Within r2SCAN with spin-orbit coupling, by independent particles and with the shift to r2SCAN's gap, where absorption reaches 1 per μm, Ca<sub>3</sub>Mg<sub>2</sub>Cu<sub>2</sub>Sb<sub>4</sub> (P-3m1, #164) (gap: own, wavelength: 589, thickness: 500) (remark: by direct transitions alone, 1.09 eV above the indirect gap) is found to have an optical absorption edge (taken at α = 1 μm⁻¹, SOC included) of 1.30 eV.